First-principles data

Within DFT-PBEsol, LaScPtPdZn4 in Amm2, no. 38 is found to have a V/N of 17.8 Å3/atom.
Within PET-OMAD-S (machine-learned potential), YSc2P3 in I4/mmm, no. 139 is found to have a V/N of 19.5 Å3/atom.
Within GFN1-xTB (tight binding), MoCo3Si4 in R3, no. 146 is found to have a V/N of 13.0 Å3/atom.
Sc2Ti2Ni7Pd5 in I-42m, no. 121 was studied in DFT (r2SCAN), where its V/N equals 13.4 Å3/atom.
Cs2PbTe2 in Ibam, no. 72 (+2.4% (001) biaxial strain) was studied in hybrid DFT (HSE06), where its V/N equals 53.6 Å3/atom.
Co4PtAl5 in P4/mmm, no. 123 (+1.6% (001) biaxial strain) was studied in DFT (r2SCAN), where its V/N equals 12.1 Å3/atom.
Within vdW-DF-C09, LaBiO2 in R-3m, no. 166 is found to have a V/N of 21.0 Å3/atom.
Within SevenNet-0 (machine-learned potential), Y6As5S in C2/m, no. 12 (+3% (001) biaxial strain) is found to have a V/N of 25.1 Å3/atom.